Calculated properties

| Formula | Space group | System | Functional | Remark | Result |
|---|---|---|---|---|---|
| polar orthorhombic hafnium oxide | Pca2$_{1}$ | La$_\text{Hf}$-Ta$_\text{Hf}$ complex, charge +1, spin 1/2, about C1 symmetry, nucleus: La with 8 O at 2.29 to 2.91 Å, part of the defect, 2.31 Å from the atom with the most spin | hybrid DFT (HSE06) | a lower, rearranged state exists; the electron may be partly the host's own; the isotropic part lacks core polarization | ¹³⁹La isotropic hyperfine coupling constant 129 MHz; anisotropic ¹³⁹La hyperfine coupling constant b (A∥ = a + 2b) 47.0 MHz |
| antiferrodistortive strontium titanate | - | Co$_\text{Ti}$ center, μ$_{tot}$(q = 0) = 1 μB, μ$_{tot}$(q = -1) = 2 μB, q = -1 in a metastable atomic configuration | r2SCAN + one-dimensional multiphonon theory with HSE06 coupling | the spin is unsure; a lower electronic state was found; the carrier changes its orbital on the way; depends on the cell's size; may include a distortion of the host itself; other routes probably dominate; such values missed their lab check badly, and real capture can be far faster | σ$_{p}$ (direct multiphonon, 300 K, q = -1) 2.5e-15 cm² |
| near-interface Ga_Hf in an a-HfO$_{2}$/a-InGa$_{3}$Zn$_{2}$O$_{8}$ stack | - | 1.9 Å from interface 1 in a-HfO$_{2}$, coordinated by 6 O | TASK | one site in one model; shallow levels aren't counted | stable charge state at the VBM of amorphous InGa$_{3}$Zn$_{2}$O$_{8}$ 1 e; stable charge q with the Fermi energy at the amorphous InGa$_{3}$Zn$_{2}$O$_{8}$ conduction-band edge -1 e |
| dication [Co(C$_{2}$H$_{8}$N$_{2}$)(OH)(H$_{2}$O)$_{3}$]²⁺ in water | - | octahedral, singlet, ligand bound by 2 amine N; ligand, in any protonation state: ethylenediamine | B3LYP-D4/C-PCM with no outer waters | - | O–H bond length of the H with the most positive partial charge 0.973 Å; ZPE correction 550.3 kJ/mol; number of atoms directly bonded to the cobalt atom 6 |